Computed values

Formula & System & Theory & Maximum restoring force F$_{max}$ on Cu [eV/Å] & Outward normal displacement of Cu at peak force [Å] & Ejection angle from the surface normal as the Cu clears the surface [°] & Tangential kinetic energy of the copper atom as it breaks free of the surface [eV] & Slab KE as Cu clears the surface [eV] & Largest slab-atom displacement at the moment the ejected Cu comes clear [Å] \\
\hline
O-modified Cu(111) (4.6 O nm⁻² added to the bare surface) & recoil ejection of Cu from the surface, Cu kicked along the outward surface normal with 6.947 eV, bonded by 9 Cu-Cu and 1 Cu-O bonds, 1.10 Å beneath the topmost atom, 0.66 nm² supercell, T = 0 K, single trajectory & r²SCAN molecular dynamics & 2.06 & 0.50 & 39 & 0.22 & 0.45 & 0.85 \\